PBEsol gives HfGa2CaO6 in R-3, #148 (pressure: 3 GPa) an electron band mass of 0.40 m_0.
PBE gives Nb2ZrPb3O9 in P4mm, #99 (-0.8% [001] uniaxial strain) a density of electronic states g(E) within roughly 0.4 eV on either side of the Fermi level of 0.293 states/eV per atom.
LDA gives wurtzite CuCl in P63mc (+1.5% biaxial strain in the (0001) plane) an E_strained − E_unstrained of 1.897 meV per atom and an average in-plane normal stress (+ tensile, − compressive) of 1.098 GPa.
LDA gives a sheet of Y2CNIBr a theoretical E_gap of 0.00 eV.
PBE gives PdK2C2 in P-3m1, #164 a lowest zone-centre optic mode frequency (negative when imaginary) of 52.09 cm⁻¹.
PET-OMAD-S (machine-learned potential) predicts that Ru3NbZr2Si3 in Amm2, #38 (-2% [010] uniaxial strain) has an E_strained − E_unstrained of 4.388 meV per atom and a uniaxial stress (tension positive) of -4.968 GPa.
optB88-vdW predicts that SnZrSr2O6 in P4/mmm, #123 (remark: doubtful: it includes the strain energy of another functional's geometry) has a ΔEf of -3.07 eV atom⁻¹.
mBJ predicts that HfSi5N8 in R-3m, #166 has an electron band mass of 0.51 m_0.
PBEsol gives Ga3W in I4/mmm, #139 (remark: without LO-TO splitting) a maximum zone-center phonon frequency (no LO-TO splitting) of 214 cm⁻¹.
mBJ gives Mg2SnGeO6 in R3 a theoretical lowest direct bandgap of 4.793 eV.
r2SCAN+rVV10 gives a sheet of NbWS2Se2 (remark: doubtful) a WF of 5.94 eV.
r2SCAN predicts that a sheet of TiSiTe has a mean distance to the closest neighbouring atom of 2.669 angstrom, a z_max − z_min of the atomic positions of 6.658 angstrom, a lattice parameter a of 3.539 angstrom and a ⟨d⟩ from the Ti site to its 8 NNs of 2.752 angstrom.
LDA predicts that AlGaN2 in R3m, #160 has an electron band mass of 0.24 m_0.
PBEsol gives SnGe7 in R3 (+2.4% biaxial strain in the (0001) plane) a density of electronic states g(E) within roughly 0.2 eV on either side of the Fermi level of 0.307 states/eV per atom.
PBE predicts that a sheet of Sn2GeMgO4 has a theoretical E_gap of 2.48 eV.
HSE03 gives Mo2W2S3Se5 in P3m1, #156 a theoretical lowest direct bandgap of 1.247 eV.